Computed values

| formula | space group | system | theory | remark | result |
|---|---|---|---|---|---|
| tetragonal vanadium trialuminide (VAl$_3$) | I4/mmm, tetragonal | D022 structure, in shear on (001) along [010], other stresses relaxed | r2SCAN | - | lowest Christoffel eigenvalue ρv² over all propagation directions at 14% shear strain 44.1 GPa; lowest Christoffel eigenvalue ρv² over all propagation directions at 21% shear strain 11.3 GPa |
| trigonal Ni$_2$Al$_3$ | P-3m1, trigonal | D513 structure, in tension along [0001], other stresses relaxed | r2SCAN | - | effective elastic modulus of the slowest sound wave at tensile strain ε = 17.5% 26.0 GPa |
| AlAs | F-43m | in uniaxial strain normal to (100), lateral lattice held | r2SCAN | - | effective elastic modulus of the slowest sound wave at tensile strain ε = 33% 4.2 GPa |
| hexagonal zinc(II) oxide (ZnO) | P6$_3$mc, hexagonal | wurtzite structure, in compression along [0001], other stresses relaxed | r2SCAN | - | minimum Christoffel stiffness over all directions and polarizations (8% strain in compression) 11.7 GPa |
| hexagonal indium(III) phosphide (InP) | P6$_3$mc, hexagonal | wurtzite structure, in shear on (0001) along [1-100], other stresses relaxed | r2SCAN | - | lowest Christoffel eigenvalue ρv² over all propagation directions at 28% shear strain 6.5 GPa |
| hexagonal pentatitanium trisilicide (Ti$_5$Si$_3$) | P6$_3$/mcm, hexagonal | Mn5Si3-type structure, in shear on (01-10) along [0001], other stresses relaxed | r2SCAN | - | lowest Christoffel eigenvalue ρv² over all propagation directions at 21% shear strain 33.3 GPa |
| orthorhombic Cu$_3$Sn | Pmmn, orthorhombic | D0a structure, axes b < c < a, in shear on (010) along [001], other stresses relaxed | r2SCAN | - | lowest Christoffel eigenvalue ρv² over all propagation directions at 10.5% shear strain 17.0 GPa |
| cubic table salt (NaCl) | Fm-3m, cubic | in tension along [110], other stresses relaxed | r2SCAN | past the first instability in r2SCAN | effective elastic modulus of the slowest sound wave at tensile strain ε = 22.5% 0.5 GPa; effective elastic modulus of the slowest sound wave at tensile strain ε = 25% -1.7 GPa |